LDA run on intermetallic SrMg2Ag2Sn2(10-10) in R-3m, 6.8 Å film (remark: doubtful: it includes the strain energy of another functional's geometry) finished: surface energy = 1.1 J/m^2
optB86b-vdW run on SrZnSi (strontium zinc silicide) in P6_3/mmc, (11-20) facet, 8.5 Å film (remark: doubtful: it includes the strain energy of another functional's geometry) finished: surface energy = 1.1 J/m^2
HSE06 run on NaO3 (sodium oxide) in Imm2, (010) facet, 13.5 Å film (remark: doubtful: it includes the strain energy of another functional's geometry) finished: surface energy = 0.5 J/m^2
PBEsol run on intermetallic Hf5TiRh4(110) in P4/mmm, 9.2 Å film finished: surface energy = 1.8 J/m^2
MACE-MPA-0 (machine-learned potential) run on PrAu2Si2 (praseodymium gold silicide) in I4/mmm, (100) facet, 4.2 Å film finished: surface energy = 1.0 J/m^2
vdW-DF2 run on B20 PtAl(001) in P2_13, 9.7 Å film (remark: doubtful: it includes the strain energy of another functional's geometry) finished: surface energy = 1.0 J/m^2
HSE06 run on Lu2ZrO5 (lutetium zirconium oxide) in Cmcm, (001) facet, 16.1 Å film finished: surface energy = 1.4 J/m^2
r2SCAN+rVV10 run on Sr2SnS3 in C2/c, (001) surface, 4.0 Å film finished: surface energy = 0.7 J/m^2